DFT results

According to rev-vdW-DF2, W16Ge4GaSi27 (I4mm) has a density of states N(E) averaged over approximately EF ± 0.4 eV of 0.179 states/eV per atom. According to r2SCAN meta-GGA, S substituting for O (site 2 of 2) in KSrNb2O6 (Cmmm) (1 in 18) has a density of states N(E) averaged over approximately EF ± 0.4 eV of 0.183 states/eV per atom. According to GGA-PBEsol, the neutral point defect Mn_Hf in Pd9MnHf2 (P4/mmm) (periodic cell with 24 atoms) has a density of states N(E) averaged over approximately EF ± 0.4 eV of 0.673 states/eV per atom, an electron spin polarization in an energy window around EF of 15.94 %, a net spin magnetization integrated over the cell of 12.34 μ_B and a maximum local spin moment of 3.955 μ_B. At the HSE06 hybrid DFT level, the point defect Sn_Si (site 3 of 3) in 5H-AlCaSi (P-6m2) (sublattice concentration 1/20) shows a density of states N(E) averaged over approximately EF ± 0.4 eV of 0.256 states/eV per atom. At the HSE06 hybrid DFT level, the point defect Pt_Pd (site 3 of 4) in Pd9ZrCa2 (P4/mmm) (sublattice concentration 1/18) shows a density of states N(E) averaged over approximately EF ± 0.4 eV of 0.346 states/eV per atom. At the vdW-DF level, PtSnS2Te2 (P3m1) shows a density of states N(E) averaged over approximately EF ± 0.4 eV of 0.284 states/eV per atom. At the AM05 level, Zn4Ba3Si4 (Immm) shows a density of states N(E) averaged over approximately EF ± 0.4 eV of 0.333 states/eV per atom. At the HSE12s level, the neutral point defect V_Ga in Ga4Cr (Im-3m) (periodic cell with 25 atoms) shows a density of states N(E) averaged over approximately EF ± 0.4 eV of 0.182 states/eV per atom. According to r2SCAN+SOC, Ga substituting for W in WAs2 (C2/m) (1 in 12) has a density of states N(E) averaged over approximately EF ± 0.4 eV of 0.392 states/eV per atom. At the mBEEF level, the neutral point defect Mo_V (next to 2 S and 4 Se) in VMoS3Se (Pmm2) (periodic cell with 24 atoms) shows a density of states N(E) averaged over approximately EF ± 0.4 eV of 0.431 states/eV per atom. At the GGA-PBEsol level, the neutral point defect Vac_W in WV (Pm-3m) (periodic cell with 32 atoms) shows a density of states N(E) averaged over approximately EF ± 0.4 eV of 0.900 states/eV per atom. According to vdW-DF3-opt2, the point defect Si_Ga in ordered LaGa0.5Al2.5 (Amm2) (sublattice concentration 1/4) has a density of states N(E) averaged over approximately EF ± 0.4 eV of 0.326 states/eV per atom.